Computed values

Rh3RuMo2Si2 in I4mm, #107, -1.6% uniaxial strain parallel to [110] / r²SCAN / electronic density of states near the Fermi level (within about 0.2 eV): 0.432 states/eV per atom / strain energy Es: 5.076 meV/atom / axial stress under uniaxial loading (tensile positive): -7.848 GPa
CuIrCa2N2 in Pmmm, #47 / r²SCAN / electronic density of states near the Fermi level (within about 0.2 eV): 0.268 states/eV per atom / Drude plasma energy ħω_p averaged over directions: 4.322 eV / ρ × λ (directional average): 24.64 10⁻¹⁶ Ω m²
Nb5In in P4/mmm / LDA / electronic density of states near the Fermi level (within about 0.2 eV): 0.801 states/eV per atom
Pb2Si3C3 in Pm, #6 / MS-B86bl / electronic density of states near the Fermi level (within about 0.2 eV): 0.272 states/eV per atom
Ba2RuZnO6 in Fm-3m, +2% uniaxial strain along [111] / PBEsol (remark: not the ground state) / electronic density of states near the Fermi level (within about 0.2 eV): 0.517 states/eV per atom / spin polarization near the Fermi level: 87.41 % / largest atomic spin magnetic moment: 1.029 μB / strain energy Es: 3.044 meV/atom / axial stress under uniaxial loading (tensile positive): 3.762 GPa
Bi2In5Cs in P3m1, #156, cell parameters taken from CsNa5Bi2 / PBEsol / electronic density of states near the Fermi level (within about 0.2 eV): 0.605 states/eV per atom
BiZrSc in I4/mmm, #139 / r²SCAN / electronic density of states near the Fermi level (within about 0.2 eV): 1.003 states/eV per atom
Ni2TaSi3 in P-4m2, #115 / r²SCAN+rVV10 / electronic density of states near the Fermi level (within about 0.2 eV): 0.453 states/eV per atom